r2SCAN on HSE06 geometries run on HfZrO4 (Pc, No. 7), O vacancy defect complexed with Hf-site Al (VO–AlHf), polar orthorhombic, layer-by-layer Hf/Zr ordering on (001), defect charge +2, total spin 1/2, O site (nearest neighbors: 2 Hf + 2 Zr, avg. 2.19 Å), defect point group ≈ C1 finished: integrated spin density summed over all Al sites = -0.01 electrons, integrated spin density summed over all Hf sites = -0.01 electrons, integrated spin density summed over all O sites = 1.03 electrons, integrated spin density summed over all Zr sites = -0.01 electrons
scalar-relativistic r2SCAN run on isolated system of one neutral cadmium atom and one neutral lutetium atom, most stable electronic state found finished: HOMO energy at 0.9 Å = -3.83 eV, HOMO energy at 1 Å = -3.71 eV, HOMO energy at 1.1 Å = -3.59 eV, HOMO energy at 1.2 Å = -3.46 eV, HOMO energy at 1.3 Å = -4.33 eV, HOMO energy at 1.4 Å = -4.32 eV
HSE run on regular network Si-O bond near the interface of a-SiO2 with an a-HfO2 overlayer, 1.3 Å into the amorphous SiO2 from interface 1, total charge 0, reaction: Si-O + HF → Si-F + H-O (remark: one path at one site in one model; an end point may not be fully relaxed; the path dips below its start; not checked against measurements) finished: EIS relative to neutral site + HF(g) = 0.12 eV
DD-PBE0 on HSE06 geometries run on 4H-SiC (P6_3mc, No. 186), C vacancy defect complexed with C-site N (VC–NC), 4H polytype, charge 0, spin 1/2, on the hexagonal site of C and the quasi-cubic site of C, about Cs symmetry, nucleus: Si with 3 C at 1.88 to 1.92 Å and 1 Si at 2.63 Å, with the most spin, mean of 2 alike finished: Voronoi spin population of the atom = 0.219 electrons
rev-vdW-DF2 run on reaction Mo(N(CH3)2)* → Mo* + N(CH3)2* on Si-terminated tetragonal MoSi2(112) (remark: the saddle has no imaginary mode on a rigid slab; the barrier may be too low, as DFT didn't follow the whole path) finished: length of the breaking Mo-N bond in the transition state = 3.93 Å, q_ads(TS), net Bader charge = -0.65 e, ZPVE correction to the forward barrier height = -0.02 eV
r²SCAN run on a-In–Ga–Zn–O with cation ratio In:Ga:Zn = 2:1:1, In atom (bonded to 6 O; 2.96 Å from the defect) at interstitial H (charge +1; as a hydroxyl; nearest metals Ga at 2.3 Å, In at 2.4 Å, Ga at 2.5 Å, Ga at 2.8 Å and In at 3.0 Å) (remark: not checked against measurements; a learned potential made the glass; without the cell's charged background, about 0.2 eV higher per unit of positive charge; with the core hole its sign may differ) finished: initial-state In 1s core-level binding energy shift relative to the In average in the defect-free film = -0.85 eV, In 1s binding energy shift without final-state effects, relative to the same atom in the absence of the defect = 0.02 eV
r2SCAN+rVV10 run on benzaldehyde adsorbed on hydroxylated α-Al2O3(0001), with 15.3 bridging OH per nm², molecular adsorption, coverage 0.73 nm⁻² finished: adsorbate net charge from Bader analysis = 0.00 e, adsorption-induced vacuum level shift = 0.04 eV
r2SCAN on r2SCAN+rVV10 geometries run on compacted SiO2 glass, one Ne atom, in the ring of 8 Si and 8 O forming one cell's limiting constriction, whose centre lies 2 Å from the nearest atom of the undistorted network, shortest contact 2.31 Å for Ne···O (remark: not checked against measurements; the glass is a bond-switching model) finished: bottleneck energy of the easiest permeation path through the glass, relative to the permeant in vacuum = 0.60 eV, activation energy for diffusion, from the most stable site to the top of the easiest path through the glass = 0.67 eV
r2SCAN+rVV10 run on slab of Pca2_1 ZrO2(111) in contact on both sides with the (111) surface of short-circuited molybdenum electrodes, single-domain ferroelectric 6 cation planes thick, misfit taken up by straining bcc Mo, abrupt interfaces, taking P = 0 for cubic fluorite (remark: not checked against measurements; the electrode is strained by up to 6.8%) finished: E⊥ in the film (normal to the film plane, negative if opposing P) = 2.4 MV/cm
LC-ωPBE-D3(BJ)/SMD//B3LYP-D4 run on wet-etch reaction in which aqueous F⁻ breaks the Ge-H bond of a GeH2(SiH3)-H cluster modeling SiGe, direct mechanism with no adduct intermediate, 3 additional explicit waters, etchant concentration 1 mol/L (remark: this method missed its lab check) finished: ΔGRC relative to isolated reactants (T = 25 °C) = 34.3 kJ/mol, free energy change at 25 °C from the separate reactants to the transition state for Ge-F bond making, Ge-H bond breaking and H transfer = 186.6 kJ/mol, ΔGPC relative to isolated reactants (T = 25 °C) = 58.1 kJ/mol
HISS run on O vacancy in the vicinity of the a-InGaZnO4/a-Al2O3 interface, distance to interface 1 = 2.0 Å, in a-Al2O3, nearest neighbors 2 × Al, 1 × In (remark: one site in one model; shallow levels aren't counted; a lower structure may be missing) finished: stable defect charge from VBM to CBM of amorphous InGaZnO4 = 2 e
B3LYP-D4/C-PCM run on first intermediate in the aqueous cleavage of the Ge-O bond of GeCl2(OH)-OGeH3 (a cluster model of GeO2) by F⁻, 3 further explicit waters, etchant at 1 mol/L, associative path; at this point: adduct finished: r(Ge–O_leaving) = 1.784 Å, length of the new Ge-F bond = 1.870 Å, entering group–reaction centre–leaving group bond angle = 91 degrees
r²SCAN run on interstitial H near the a-SiO2/a-InGaZnO4 interface, on the a-SiO2 side, 4.1 Å from interface 2, bonds: 1 O at charge +1, 1 Si at charge -1, Fermi level at the valence band maximum of a-InGaZnO4, chemical potential from H2 molecules (remark: one site in one model; not checked against measurements) finished: formation energy of the +1 charge state = -1.47 eV, formation energy of the 0 charge state = 2.26 eV
PBEsol on HSE06 geometries run on monoclinic HfO2 (P2_1/c, No. 14), Hf-site Sc (ScHf), charge 0, spin 1/2, about C1 symmetry, nucleus: O with 3 Hf at 2.03 to 2.16 Å, 2.77 Å from the atom with the most spin (remark: a lower, rearranged state exists) finished: a_iso(¹⁷O) = -4.85 MHz, ¹⁷O anisotropic hfi parameter (A∥ − a)/2 = -11.7 MHz, e²qQ/h for ¹⁷O = -1.20 MHz, Voronoi spin population of the atom = 0.074 electrons
r²SCAN run on InGaZnO4 with an amorphous structure, O atom (bonded to 2 In and 2 Ga; to 3 In and 2 Ga without the defect; 3.89 Å from the defect) at an O vacancy (charge +2; the missing O was bonded to 2 In, 1 Ga and 1 Zn; nearest metals In at 2.3 Å, Zn at 2.4 Å, In at 2.5 Å, Ga at 2.8 Å and Zn at 3.3 Å) (remark: such values missed their lab check; a learned potential made the glass) finished: ¹⁷O quadrupole coupling constant (C_Q) = -2.70 MHz, ηQ = 0.43
transition-state theory on optB88-vdW//r2SCAN+rVV10 run on bare Co(0001) slab, reaction Ru(EtCp)2 → C14H17Ru* + H* (by C-H scission; Ru(EtCp)2 = bis(ethylcyclopentadienyl)ruthenium) at a full inhibitor layer of ethanol (bound by EtOH → C2H5O* + ½ H2; 5.4 per nm²), in-plane cell area 1.47 nm², pressure of the gas 10 Pa (remark: not checked against measurements; a product has no bond to the surface, and might desorb; an unconfirmed saddle; the inhibitors move aside, over an unknown barrier; with estimated vibrations) finished: log kb (base 10, backward reaction, s⁻¹) at 250 °C = 6.1